According to DFT-PBEsol, Mo2W3Ta [Amm2, orthorhombic] has an electronic density of states near the Fermi level (within about 0.4 eV) of 0.459 states/eV per atom and an energy relative to the composition-weighted average of W2Mo and Ta2Mo in their Fmmm forms of -46.51 meV/atom.

At the rSCAN level, VGe3 [Pm-3n, cubic] shows an electronic density of states near the Fermi level (within about 0.4 eV) of 0.504 states/eV per atom, a spin polarisation near the Fermi level of -5.69 % and a maximum spin magnetic moment on a single atom of 1.872 μB.

According to DFT-PBE, P replacing Pb (P_Pb) in PbSn2Si5 [Cm, monoclinic] (1/4 substitution) has an electronic density of states near the Fermi level (within about 0.4 eV) of 0.169 states/eV per atom.

According to DFT-PBEsol, S substituting for Sb in InAlPSb [R3m] (1 in 7) has an electronic density of states near the Fermi level (within about 0.4 eV) of 0.163 states/eV per atom.

At the revPBE level, WCrN2 [Pmm2, orthorhombic] shows an electronic density of states near the Fermi level (within about 0.4 eV) of 0.637 states/eV per atom.

At the DFT-PBE level, MgZnSe2 [P4/mmm] shows an electronic density of states near the Fermi level (within about 0.4 eV) of 0.116 states/eV per atom.

According to r2SCAN+D3(BJ), In replacing Mo (In_Mo) (site 1 of 3) in Mo3NbS8 [Pmm2, orthorhombic] (1/6 substitution) has an electronic density of states near the Fermi level (within about 0.4 eV) of 0.442 states/eV per atom.

At the DFT-PBE level, WNb3 [Fm-3m, cubic] shows an electronic density of states near the Fermi level (within about 0.4 eV) of 1.045 states/eV per atom, a maximum phonon frequency at Γ (simulation cell) of 228.3 cm^-1, a polarization-averaged intraband plasma energy of 8.438 eV, an orientation-averaged ρλ product of 4.931 10⁻¹⁶ Ω m² and an enthalpy of mixing ΔH_mix with respect to pure Im-3m niobium and Im-3m tungsten of -27.68 meV/atom.

According to DFT (LDA), Ni replacing Co (Ni_Co) in Al2AgCo [P4/mmm, tetragonal] (doped with 25% nickel, biaxially strained by -3% in the ordered crystal's own (001) plane) has an electronic density of states near the Fermi level (within about 0.4 eV) of 0.443 states/eV per atom and a maximum spin magnetic moment on a single atom of 0.021 μB.

According to DFT-PBEsol, Al replacing Si (Al_Si) (next to 2 Si, 4 Ti and 3 Zr) in TiZrSi2 [Pmn2_1, orthorhombic] (1/16 substitution) has an electronic density of states near the Fermi level (within about 0.4 eV) of 0.381 states/eV per atom.

At the DFT-PBE level, a neutral Zr vacancy (next to 2 C and 4 N) in Zr3CN2 [P-1] (24-atom cell) shows an electronic density of states near the Fermi level (within about 0.4 eV) of 0.203 states/eV per atom.

At the WC level, Sn2Si2CGe3 [R3m] shows an electronic density of states near the Fermi level (within about 0.4 eV) of 0.103 states/eV per atom.

According to DFT-PBEsol, a neutral As-on-Sb antisite (site 2 of 5) in InGa6As2Sb5 [R3m] (42-atom cell) has an electronic density of states near the Fermi level (within about 0.4 eV) of 0.051 states/eV per atom.

According to LAK, a neutral C vacancy (next to 1 Ge and 3 Si) in Ge3Si2C [Cm] (36-atom cell) has an electronic density of states near the Fermi level (within about 0.4 eV) of 0.089 states/eV per atom.

According to GFN1-xTB (tight binding), a neutral Si monovacancy (V_Si) (site 2 of 5) in CSi7 [Amm2, orthorhombic] (calculated in a cell of 32 atoms) has an electronic density of states near the Fermi level (within about 0.4 eV) of 0.242 states/eV per atom.

According to DFT-PBEsol, post-perovskite IrCaO3 has an electronic density of states near the Fermi level (within about 0.4 eV) of 0.493 states/eV per atom and a spin polarisation near the Fermi level of -6.81 %.

At the DFT-r2SCAN level, ZrTiSn2 [Pmn21] shows an electronic density of states near the Fermi level (within about 0.4 eV) of 0.494 states/eV per atom.

At the DFT-PBEsol level, a neutral Y vacancy in hcp Y [P63/mmc] (36-atom cell) shows an electronic density of states near the Fermi level (within about 0.4 eV) of 1.669 states/eV per atom.

At the DFT-PBE level, Ga replacing Si (Ga_Si) (site 1 of 8) in PtTi7Si8 [Pm, monoclinic] (1/16 substitution) shows an electronic density of states near the Fermi level (within about 0.4 eV) of 0.580 states/eV per atom.

At the DFT (LDA) level, Si substituting for Ga in GaInSb2 [P3m1] (25% Si) shows an electronic density of states near the Fermi level (within about 0.4 eV) of 0.198 states/eV per atom.

At the DFT-PBE level, O replacing N (O_N) (site 6 of 6) in CrMo2Ta3N6 [P3m1, trigonal] (16.7% O-doped) shows an electronic density of states near the Fermi level (within about 0.4 eV) of 0.477 states/eV per atom.

According to DFT-PBE, a neutral C-on-N antisite defect (C_N) (site 2 of 3) in Mo2Nb2CN3 [P3m1, trigonal] (calculated in a cell of 32 atoms) has an electronic density of states near the Fermi level (within about 0.4 eV) of 0.275 states/eV per atom.

According to DFT-PBEsol, Sb replacing Sn (Sb_Sn) (site 2 of 3) in SnGe [P3m1, trigonal] (1/12 substitution) has an electronic density of states near the Fermi level (within about 0.4 eV) of 0.182 states/eV per atom.

According to DFT-PBEsol, Hf substituting for Nb (site 1 of 3) in TaNbP2 [Cm] (1 in 9) has an electronic density of states near the Fermi level (within about 0.4 eV) of 0.239 states/eV per atom.

At the optB88-vdW level, Hf replacing Zr (Hf_Zr) in ZrCl3 [P6_3/mcm, hexagonal] (25% Hf-doped, under +1.6% (0001) epitaxial strain) (remark: doubtful) shows an electronic density of states near the Fermi level (within about 0.4 eV) of 0.689 states/eV per atom.

At the DFT-PBEsol level, pyrite-type OsSe2 (remark: doubtful) shows an electronic density of states near the Fermi level (within about 0.4 eV) of 0.083 states/eV per atom.

According to DFT-PBE, C replacing N (C_N) in ZrHfN [Pmn2_1, orthorhombic] (25% C-doped) has an electronic density of states near the Fermi level (within about 0.4 eV) of 0.492 states/eV per atom.

At the DFT-PBEsol level, Co3Ta3Ge2Si [P-62m, hexagonal] (remark: doubtful: the average over energy may be far from the value at the Fermi level itself, and can even change the other way) shows an electronic density of states near the Fermi level (within about 0.4 eV) of 0.769 states/eV per atom.

At the r2SCAN+D3(BJ)-ATM level, Hg replacing Au (Hg_Au) (4-fold site) in β-AuSe [C2/m, monoclinic] (1/16 substitution) (remark: doubtful: it relaxed to a cell whose proportions differ from the given one's by over 8%) shows an electronic density of states near the Fermi level (within about 0.4 eV) of 0.127 states/eV per atom.

At the DFT (LDA) level, VInO3 [R3c, rhombohedral] shows an electronic density of states near the Fermi level (within about 0.4 eV) of 0.518 states/eV per atom, a spin polarisation near the Fermi level of 94.31 % and a maximum spin magnetic moment on a single atom of 1.744 μB.

At the DFT-r2SCAN level, a neutral Ti monovacancy (V_Ti) (site 3 of 3) in Ti5Nb3Si8 [Cmmm, orthorhombic] (calculated in a cell of 32 atoms) shows an electronic density of states near the Fermi level (within about 0.4 eV) of 0.588 states/eV per atom.

According to DFT (LDA), Al6Ag [C2/m, monoclinic] has an electronic density of states near the Fermi level (within about 0.4 eV) of 0.394 states/eV per atom.